Calculated properties

thermal ALD of HfSi on Si-terminated HfSi(210) (axes b < c < a) from HfBr4, then Si2Cl6, then H2, doses: 10 Pa for 2 s then 100 Pa for 10 s then 100 Pa for 10 s, with 5 s purges
functional: a mean-field microkinetic model on optB88-vdW//rev-vdW-DF2 (worse than guessing on published processes)
remark: this model missed its lab check; some by-products' volatility is assumed; no growth of HfSi, with solid HfCl3 favoured; that may be false, as this functional puts deposition too far uphill
net per-cycle Hf growth at 100 °C: 0.00 atoms/nm²
net per-cycle Si growth at 100 °C: -0.0085 atoms/nm²
net per-cycle Hf growth at 200 °C: 0.00 atoms/nm²
net per-cycle Si growth at 200 °C: 0.00 atoms/nm²